With DFT-r2SCAN, we obtain for Sc<sub>10</sub>Ge<sub>3</sub>Sb<sub>3</sub> (space group P-62m) an E<sub>f</sub> of -0.92 eV per atom.

With DFT-r2SCAN, we obtain for Y<sub>3</sub>AlTiS<sub>7</sub> (space group P6<sub>3</sub>) an E<sub>f</sub> of -2.02 eV per atom.

With DFT-r2SCAN, we obtain for Y2ScCBi (space group P4/mmm) an E<sub>f</sub> of -0.70 eV per atom.

With DFT-r2SCAN, we obtain for CaMgZn2Ga2 (space group P-3m1) an E<sub>f</sub> of -0.34 eV per atom.

With DFT-r2SCAN, we obtain for LaNiPdGa (space group R3m) an E<sub>f</sub> of -0.66 eV per atom.

With DFT-r2SCAN, we obtain for YRuSn (space group P4/nmm) an E<sub>f</sub> of -0.62 eV per atom.

With DFT-r2SCAN, we obtain for EuRh3Ge7 (space group R-3c) an E<sub>f</sub> of -0.48 eV per atom.

With DFT-r2SCAN, we obtain for Zr2Fe2Rh2GaAl (space group P-4m2) an E<sub>f</sub> of -0.57 eV per atom.

With r2SCAN+rVV10, we obtain for C<sub>20</sub>H<sub>28</sub>CuN<sub>10</sub>O<sub>8</sub> (space group P-1) an E<sub>f</sub> of -0.17 eV per atom.

With DFT-r2SCAN, we obtain for PtCu<sub>7</sub>Zn<sub>4</sub> (space group P-1) an E<sub>f</sub> of -0.13 eV per atom.

Calculations on TlIn2UI6 (space group R3) with r2SCAN+U yield an E<sub>f</sub> of -0.86 eV per atom.

With DFT-r2SCAN, we obtain for TiRhZn<sub>2</sub> (space group P2<sub>1</sub>/m) an E<sub>f</sub> of -0.48 eV per atom.

With r2SCAN+rVV10, we obtain for Tl<sub>2</sub>MgNpSe<sub>4</sub> (space group P2/m) an E<sub>f</sub> of -1.15 eV per atom.

Calculations on C<sub>4</sub>H<sub>14</sub>F<sub>5</sub>InN<sub>2</sub> (space group Ibam) with r2SCAN+rVV10 yield an E<sub>f</sub> of -0.92 eV per atom.

Calculations on Ba<sub>5</sub>Pd<sub>2</sub> (space group C2/c) with DFT-r2SCAN yield an E<sub>f</sub> of -0.36 eV per atom.

With r2SCAN+rVV10, we obtain for Tl<sub>6</sub>Br<sub>3</sub>ClF<sub>2</sub> (space group C2/m) an E<sub>f</sub> of -1.25 eV per atom.

With DFT-r2SCAN, we obtain for ScHf<sub>2</sub>ZrAs<sub>4</sub> (space group P2/m) an E<sub>f</sub> of -1.27 eV per atom.

Calculations on Ti2CuAl (space group P4/mmm) with DFT-r2SCAN yield an E<sub>f</sub> of -0.28 eV per atom.

Calculations on LaCo<sub>2</sub>Ga<sub>2</sub> (space group Fmmm) with DFT-r2SCAN yield an E<sub>f</sub> of -0.30 eV per atom.

Calculations on ZnNi2O3(O2) (space group Pmmn) with r2SCAN+U+rVV10 yield an E<sub>f</sub> of -0.73 eV per atom.

Calculations on CoS2 (space group C2/m) with DFT-r2SCAN yield an E<sub>f</sub> of -0.41 eV per atom. Experimentally, CoS2 (pyrite, Pa-3) has a formation enthalpy of -36.6 kcal/mol (298 K).

Calculations on La<sub>2</sub>CuMnO<sub>6</sub> (space group C2/m) with r2SCAN+U yield an E<sub>f</sub> of -2.71 eV per atom.

With r2SCAN+rVV10, we obtain for C11H12Cl2N6O (space group P-1) an E<sub>f</sub> of -0.16 eV per atom.

With r2SCAN+rVV10, we obtain for Sr<sub>2</sub>Ca<sub>3</sub>As<sub>4</sub> (space group P2<sub>1</sub>/c) an E<sub>f</sub> of -1.38 eV per atom.